Calculated properties

- gas-phase dissociative ionization e⁻ + AsH2(OEt) → AsH(OEt)⁺ + H + 2 e⁻: ωB97M-V//ωB97X-D3(BJ) (remark: not checked against measurements) thermochemical threshold energy at 0 K 10.72 eV
- e + FeOF → F + FeO+ + 2e (dissociative ionization, gas phase): PBE0-D3(BJ)//ωB97X-D3(BJ) (remark: not checked against measurements; a ground state's spin is unsure) thermochemical threshold energy at 0 K 13.52 eV
- gas-phase dissociative electron attachment e⁻ + AlCl2(NEt2) → AlCl2⁻ + NEt2: r2SCAN-D4//ωB97X-D3(BJ) (remark: not checked against measurements) thermochemical threshold energy at 0 K 1.55 eV
- gas-phase dissociative ionization e⁻ + Al(acac)2 → Al(acac) + acac⁺ (rearranged) + 2 e⁻, acac: acetylacetonato: PBE0-D3(BJ)//ωB97X-D3(BJ) (remark: not checked against measurements) thermochemical threshold energy at 0 K 13.15 eV
- gas-phase dissociative electron attachment e⁻ + n-Si4H10 → SiH3SiH2SiH2 + SiH3⁻, parent molecule: tetrasilane: ωB97M-V//ωB97X-D3(BJ) (remark: not checked against measurements) thermochemical threshold energy at 0 K 1.76 eV
- dissociative electron attachment to gas-phase SiCl3Br yielding SiCl3⁻ + Br: CCSD(T)//ωB97X-D3(BJ) (remark: not checked against measurements) thermochemical threshold energy at 0 K 1.00 eV
- reaction C2F3Cl(g) + e⁻ → CFClCF⁺(g) + F⁻(g) + e⁻, parent molecule: chlorotrifluoroethylene: PBE0-D3(BJ)//ωB97X-D3(BJ) (remark: not checked against measurements; a ground state's spin is unsure) thermochemical threshold energy at 0 K 11.66 eV
- gas-phase dissociative ionization e⁻ + HfCpMe2 → HfMe2 + Cp⁺ + 2 e⁻: PBE0-D3(BJ)//ωB97X-D3(BJ) (remark: not checked against measurements; the spin-orbit correction may lower a closed shell slightly too much) thermochemical threshold energy at 0 K 12.67 eV
- the gas-phase dissociative electron attachment e⁻ + BF2I → BFI + F⁻: CCSD(T)//ωB97X-D3(BJ) (remark: not checked against measurements) thermochemical threshold energy at 0 K 3.75 eV
- gas-phase dissociative ionization e⁻ + ZrCpBr → ZrCp + Br⁺ + 2 e⁻: ωB97M-V//ωB97X-D3(BJ) (remark: not checked against measurements; a ground state's spin is unsure) thermochemical threshold energy at 0 K 16.64 eV
- gas-phase ion-pair formation e⁻ + SiH2(SiMe3) → SiH2⁻ + SiMe3⁺ + e⁻: B2GP-PLYP-D3(BJ)//ωB97X-D3(BJ) (remark: not checked against measurements) thermochemical threshold energy at 0 K 7.73 eV
- gas-phase ion-pair formation e⁻ + Ru(CO)3(NMe3) → Ru(CO)3⁻ + NMe3⁺ + e⁻: r2SCAN-D4//ωB97X-D3(BJ) (remark: not checked against measurements) thermochemical threshold energy at 0 K 7.12 eV
- e + CH2NH2 → H + NH2CH+ + 2e (dissociative ionization, gas phase), parent molecule: aminomethyl radical: r2SCAN-D4//ωB97X-D3(BJ) (remark: not checked against measurements) thermochemical threshold energy at 0 K 11.28 eV
- the gas-phase ion-pair formation e⁻ + ScCl2Br → ScCl2⁺ + Br⁻ + e⁻: PBE0-D3(BJ)//ωB97X-D3(BJ) (remark: not checked against measurements) thermochemical threshold energy at 0 K 8.30 eV
- gas-phase dissociative electron attachment e⁻ + RhMeCl → RhMe⁻ + Cl: CCSD(T)//ωB97X-D3(BJ) (remark: not checked against measurements; spin-contaminated) thermochemical threshold energy at 0 K 2.34 eV
- the gas-phase dissociative ionization e⁻ + ZnH(OEt) → Zn(OEt) + H⁺ + 2 e⁻: PBE0-D3(BJ)//ωB97X-D3(BJ) (remark: not checked against measurements) thermochemical threshold energy at 0 K 16.94 eV